DFT results

DFT-r2SCAN predicts that a neutral vanadium monovacancy in Ta3VN4 [P-6m2] (32-atom cell) (remark: doubtful: the moment doesn't fit the electron count, so bands are partly filled on this k-mesh) has a calculated gap between filled and empty levels of 0.000 eV. mBEEF gives an As atom occupying a Se lattice site (site 4 of 4) in ZrSSe [P3m1] (25% As) a calculated gap between filled and empty levels of 0.000 eV. DFT-r2SCAN predicts that a Fe atom occupying a W lattice site in ordered W0.5Mo0.5Se2 [P-6m2] (1 in 4) has a calculated gap between filled and empty levels of 0.000 eV. DFT (LDA) predicts that a P atom occupying a Te lattice site in Cu2CdGeSe3Te [Cm] (1 in 4) has a calculated gap between filled and empty levels of 0.000 eV. HSE12s+SOC predicts that a neutral S monovacancy in Hf2TiSSe5 [P3m1] (36-atom cell) has a calculated gap between filled and empty levels of 0.000 eV. DFT-HSE06 predicts that an Ag atom occupying a Mo lattice site in MgMoN2 [P63/mmc] (1 in 8) (remark: doubtful: the moment doesn't fit the electron count, so bands are partly filled on this k-mesh) has a calculated gap between filled and empty levels of 0.000 eV, a net spin moment of the cell of 3.444 μB and a largest spin moment on one atom of 0.411 μB. DFT (LDA) gives a neutral S vacancy (site 6 of 6) in Cd4Hg3S6Se [R3m] (42-atom cell) a calculated gap between filled and empty levels of 0.000 eV. GFN1-xTB (tight binding) gives a neutral Si-on-Sn antisite (site 1 of 2) in SnSi6 [Cm] (42-atom cell) a calculated gap between filled and empty levels of 0.144 eV. DFT-HSE06 predicts that Fe substituting for Mn in LiMnPO4 [Cmcm] (1 in 4) (remark: not the ground state) has a calculated gap between filled and empty levels of 4.178 eV, a net spin moment of the cell of 19 μB and a largest spin moment on one atom of 4.606 μB. DFT-HSE06 gives Ta substituting for Hf in HfFeZn4 [F-43m] (1 in 4) (remark: doubtful: the moment doesn't fit the electron count, so bands are partly filled on this k-mesh) a calculated gap between filled and empty levels of 0.000 eV, a net spin moment of the cell of 7.75 μB and a largest spin moment on one atom of 3.068 μB. DFT-HSE06 predicts that a neutral Na vacancy in Na3NbSe4 [I-43m] (32-atom cell) (remark: doubtful: a missing or small moment may come from starting with too little spin, or none) has a calculated gap between filled and empty levels of 0.000 eV. PBE0 predicts that a neutral Ge-on-S antisite (next to 1 Cr, 1 Cu and 2 Ge) in CuCrGeS4 [C2/m] (28-atom cell) (remark: doubtful: the moment doesn't fit the electron count, so bands are partly filled on this k-mesh) has a calculated gap between filled and empty levels of 0.000 eV, a net spin moment of the cell of 1 μB and a largest spin moment on one atom of 3.174 μB.